r²SCAN+rVV10 predicts that Ca3ZnTe4 [P-43m] has a formation energy per atom of -1.27 eV atom⁻¹.